{"formula": "TaAu3", "sg": "P4/mmm", "xc": "PBEsol", "DOS near E_F (about ±0.2 eV) [states/eV per atom]": 0.527, "Fermi velocity averaged over the Fermi surface [10⁵ m/s]": 6.735, "intraband plasma frequency ω_p (isotropic average) [eV]": 6.622, "intraband plasma energy for polarisation parallel to the basal plane [eV]": 7.224, "intraband plasma energy for polarisation parallel to the c axis [eV]": 5.214, "directionally averaged resistivity–mean free path product [10⁻¹⁶ Ω m²]": 8.615}
{"formula": "Mo2B3", "sg": "Imm2", "xc": "PBEsol", "DOS near E_F (about ±0.2 eV) [states/eV per atom]": 0.326, "Voigt–Reuss–Hill shear modulus [GPa]": 218.1, "polycrystalline Young's modulus (Hill) [GPa]": 531.5, "intraband plasma frequency ω_p (isotropic average) [eV]": 5.047, "directionally averaged resistivity–mean free path product [10⁻¹⁶ Ω m²]": 10.83, "Poisson's ratio (Voigt–Reuss–Hill average)": 0.219}